{"formula": "In₆P₂As₃Sb", "sg": "P1, No. 1", "case": "Sb_As (q = 0) center (site 1 of 3), 24 atoms per supercell", "xc": "hybrid DFT (HSE06)", "calculated largest eigenvalue gap in the neighborhood of the Fermi level [eV]": 0.232, "calculated highest occupied to lowest unoccupied eigenvalue gap [eV]": 0.232}
{"formula": "Zr₃Cu₄Ge₂", "sg": "P31m, No. 157", "case": "Li_Cu center (9-fold site), substitution level 1/12", "xc": "MS-PBEl", "remark": "doubtful: the cell isn't fully relaxed", "density of electronic states g(E) within roughly 0.4 eV on either side of the Fermi level [states/eV per atom]": 0.385}
{"formula": "Hf2TiCu4Si4", "sg": "Immm", "xc": "SOGGA11", "remark": "doubtful: it includes the strain energy of another functional's geometry", "formation energy [eV per atom]": -0.4}
{"formula": "RbHS (rubidium bisulfide)", "sg": "R3m, No. 160", "case": "(11-20) face, 12.9 Å thick layer", "xc": "HSE12s", "valence band maximum below the vacuum level [eV]": 5.3}
{"formula": "ZnGa₂Po₂Te₂", "sg": "C2, No. 5", "xc": "DFT (PBEsol)", "average distance from Po to its 3 nearest neighbors [Å]": 2.732, "average distance from Te to its 3 nearest neighbors [Å]": 2.649}
{"formula": "HfZrMoZn", "sg": "F-43m", "xc": "optB86b-vdW", "density of electronic states g(E) within roughly 0.2 eV on either side of the Fermi level [states/eV per atom]": 0.886, "average Fermi velocity [10⁵ m/s]": 3.680}
{"formula": "K₃TcC₄N₄O₂", "sg": "P-1, No. 2", "case": "V_K (q = 0) center (4-fold site), 28 atoms per supercell", "xc": "DFT (LDA)", "calculated largest eigenvalue gap in the neighborhood of the Fermi level [eV]": 2.087, "calculated highest occupied to lowest unoccupied eigenvalue gap [eV]": 0.000}
{"formula": "SrMg₂AuGa", "sg": "I4mm, No. 107", "case": "(1 0 0) face, 8.9 Å thick layer", "xc": "hybrid DFT (HSE06)", "remark": "doubtful: it includes the strain energy of another functional's geometry", "E_surf [J/m2]": 0.8}
{"formula": "TiNi4Cu3", "sg": "Fmmm", "case": "Ta substituting for Ti, 1 in 4", "xc": "r2SCAN+SOC", "density of electronic states g(E) within roughly 0.4 eV on either side of the Fermi level [states/eV per atom]": 0.600}
{"formula": "SrPdAl₃", "sg": "I4mm, No. 107", "case": "(1 0 0) face, 10.8 Å thick layer", "xc": "optB86b-vdW", "remark": "doubtful", "density of electronic states g(E) within roughly 0.2 eV on either side of the Fermi level [states/eV per atom]": 0.551}
{"formula": "ScPdGa4", "sg": "P21/m", "case": "neutral Pd vacancy, 24-atom cell, from the pure elements", "xc": "DFT (r2SCAN)", "E_form [eV]": 1.6}
{"formula": "ordered Ga₀.₈₇₅Al₀.₁₂₅Sb", "sg": "Cm, No. 8", "case": "Cd_Ga center (site 5 of 7), substitution level 1/21", "xc": "PBEsol+D3", "calculated highest occupied to lowest unoccupied eigenvalue gap [eV]": 0.000}